Calculated properties

Within PBEsol ΔSCF on r2SCAN+rVV10 geometries, a Si atom (bonded to 2 H and 2 N, and to O of the surface) of intact adsorbed SiH2(NMe2)2 on bare α-Al2O3(0001) (coverage 0.73 per nm²) (remark: not checked against measurements; partly dissociated, with a bond stretched by over 18%; a bond of the surface opens) is found to have a core-level Si 2p3/2 binding-energy shift (relative to Si bonded to 2 H and 2 N in gaseous SiH2(NMe2)2) of 0.19 eV.

Within DFT (PBEsol), a single rhodium atom on the (110) face of niobium (remark: the same calculation in r2SCAN+rVV10 missed its lab check on metal adatoms) is found to have an adatom adsorption energy, E_ads = E(slab+atom) − E(slab) − E(atom) of -6.878 eV.

Within CCSD(T)//ωB97X-D3(BJ), the gas-phase addition reaction of CrO2Cl2 with NH3 giving Cr(NH2O)(OH)Cl2 (remark: not checked against measurements; part of the path wasn't followed, so the barrier may be higher; its basis overbinds saddles with such heavy atoms, so the barrier is probably too low) is found to have a relative enthalpy of the triplet transition state for step 2 of 2 at 298 K (separated reactants = 0) of 80.7 kJ mol⁻¹.

The band of the bend of OH bonded to Si (the lower in wavenumber of 2 such; one mode per cell) at the reacting site after the step O-HfI3* + H2S → O-HfI2(SH)* + HI (earlier: HfI4 binds at O-H and loses I as HI) on α-cristobalite SiO2(101) with 4.9 single silanols per nm² (1.6 nm² cell) was studied in rev-vdW-DF2 (remark: such values missed their lab check in r2SCAN+rVV10; the product may have lower forms), where its harmonic wavenumber equals 851 cm⁻¹.

Within HSE06 on r2SCAN geometries, a Ga atom (bonded to 4 O; 3.93 Å from the defect) at an O vacancy holding one H (charge +1; as H on metal; the missing O was bonded to 1 In and 2 Ga; nearest metals Ga at 1.6 Å, In at 2.2 Å, Ga at 2.8 Å, In at 3.4 Å and Ga at 3.6 Å) in non-crystalline In-Ga oxide of metal composition In:Ga = 1:1 (remark: such values missed their lab check; a learned potential made the glass; includes a lasting rearrangement of the glass) is found to have a ⁷¹Ga C_Q of 26.1 MHz.

gaseous ReOCl2 (name: dichlorooxorhenium) was studied in binary-encounter-Bethe (BEB) theory on G0W0 levels//ωB97X-D3(BJ) (remark: not checked against measurements), where its total EI cross section (70 eV) equals 13.2 Å², its total EI cross section (100 eV) equals 12.9 Å², its total EI cross section (200 eV) equals 10.3 Å², its total EI cross section (500 eV) equals 6.06 Å² and its total EI cross section (1000 eV) equals 3.68 Å².

a shorted capacitor of tetragonal (P4mm) BaTiO3 (001) between Pt(001) electrodes (17 cation planes thick, ending in BaO, fcc Pt strained to fit the film, abrupt single-domain model, with La in place of all the outermost cations at its top interface, polarized away from the top interface, reached by spontaneous reversal from the opposite polarity) was studied in PBEsol on r2SCAN+rVV10 geometries (remark: the same calculation in HSE06 missed its lab check), where its electron Schottky barrier height with polarization pointing away from the interface equals 0.88 eV, its Φn (P pointing toward the interface) equals 1.00 eV, its hole Schottky barrier height with polarization pointing away from the interface equals 0.95 eV and its hole Schottky barrier height with polarization pointing toward the interface equals 0.83 eV.

Within r2SCAN ΔSCF on HSE06 geometries, a Si atom (bonded to 1 N at 1.74 Å and 3 Si at 2.34 to 2.51 Å; bonded to the added N; 1.1 Å into the Si from the interface) at an O vacancy with added NH (charge 0; 0.2 Å into the amorphous Si4O5N2 from the interface) in a stack of Si4O5N2 on Si(001) (remark: atoms' shifts narrowly missed their lab check; one small model of the interface; the frozen core made Si's shifts 12% too large in test molecules) is found to have a Si 2p CLS vs. the average BE inside defect-free Si of 0.63 eV.

The removal of one surface atom as Ta(g) on initially bare Ta(110), after adsorbing 4.3 O per nm² (0.92 nm² cell) was studied in rev-vdW-DF2//r2SCAN+rVV10 (remark: not checked against measurements; an upper bound), where its energy required for removal at the least strongly held site found, any ligands being taken from the surface equals 9.02 eV.

Within DD-PBE0 on HSE06 geometries, a pair made of oxygen replacing phosphorus and hydrogen in an interstitial position in GaP (charge +1, spin 1/2, about Cs symmetry, nucleus: P with 4 Ga at 2.35 to 2.36 Å, 5.82 Å from the atom with the most spin, mean of 2 alike) (remark: this charge is never the stable one) is found to have a Voronoi atomic spin population ρ of 0.017 electrons.

The reaction In* + en(g) → In(en)* (en = ethylenediamine) at a top In atom (originally bonded to 6 F) on InF3(01-12) (1.17 nm² cell) was studied in r2SCAN+rVV10 (remark: not checked against measurements), where its ligand uptake energy (negative = exothermic) equals -2.52 eV.

An O atom (bonded to 2 Ga and 1 Zn; 3.00 Å from the defect) at an O vacancy with one H 2.6 Å away (charge -1; as H on metal; the missing O was bonded to 1 Ga and 3 Zn; the metals nearest to the vacant site are Ga at 1.5 Å, Zn at 1.7 Å, Zn at 1.8 Å, Zn at 3.0 Å and Ga at 3.3 Å) in amorphous oxide with a metal composition of In:Ga:Zn = 1:3:2 was studied in DFT (r2SCAN) (remark: such values missed their lab check; a learned potential made the glass; metals trap two of the electrons, and in HSE06 such forms are almost never as stable as charge +1), where its ¹⁷O quadrupole coupling C_Q (eQV_zz/h) equals 2.87 MHz and its asymmetry parameter of the nuclear quadrupole interaction equals 0.69.